Simulation summary

La6Al2O (space group Fm-3m) was studied in HSE03, where its density of states within about 0.2 eV of the Fermi level equals 0.713 states/eV per atom, its shear modulus (Hill average) equals 26.98 GPa, its Young's modulus (Hill average) equals 67.32 GPa, its elastic constant C11 equals 82.37 GPa, its elastic constant C12 equals 25.49 GPa and its elastic constant C44 equals 26.05 GPa. Within PET-MAD-S 1.6 (machine-learned potential), Au2CdSiS3Te (space group Cm) (remark: without LO-TO splitting) is found to have a top optical phonon of 488 cm-1. Zn2SiTe4 (space group I-42m) was studied in PBEsol, where its mean electronic relative permittivity equals 9.743 and its long-wavelength refractive index (mean over directions) equals 3.121. Within PBEsol, RbKAgTiOF5 (space group Imm2) (remark: without LO-TO splitting) is found to have a top optical phonon of 863 cm-1. Within PBEsol+U, CdSnGeO4 (space group Pmc2_1) is found to have a calculated smallest direct gap of 0.753 eV. Within r²SCAN, TaRu5Si4 (space group P4/mmm) is found to have a volume of 13.0 Å³/atom. Be2ZnCdSe4 (space group Pm) was studied in r²SCAN, where its energy of formation equals -0.83 eV/atom. Within LDA, ScNbO4 (space group I41/a) (remark: doubtful: it includes the strain energy of another functional's geometry) is found to have an energy of formation of -3.47 eV/atom. NaInZrF6 (space group P312) was studied in PET-MAD-S 1.6 (machine-learned potential), where its shear modulus (Hill average) equals 7.69 GPa, its Young's modulus (Hill average) equals 20.98 GPa, its elastic constant C11 equals 42.69 GPa, its elastic constant C12 equals 30.96 GPa, its elastic constant C13 equals 14.20 GPa and its elastic constant C33 equals 35.22 GPa. Within HISS, Zr4IrCu (space group Cmmm) is found to have a density of states within about 0.2 eV of the Fermi level of 0.416 states/eV per atom. SrRhAl4Si2 (space group P4/mmm) was studied in HSE12s, where its density of states within about 0.2 eV of the Fermi level equals 0.179 states/eV per atom. LiRh2Ge (space group Fm-3m) was studied in PBEsol, where its density of states within about 0.2 eV of the Fermi level equals 0.255 states/eV per atom, its mean Fermi velocity equals 8.466 10⁵ m/s, its Drude plasma energy (mean over directions) equals 6.214 eV and its resistivity times mean free path, ρλ (mean over directions) equals 10.97 10⁻¹⁶ Ω m².